First-principles data

At the PBEsol level, Cd2WMoO8 in P2 (+1.2% uniaxial strain parallel to [001]) (remark: doubtful: the k-points may have missed a band edge, or a crossing of bands) shows a mean electron effective mass of 1.60 m_e. According to PBEsol, MgZnSe2 in R3m has a bulk modulus of 55 GPa.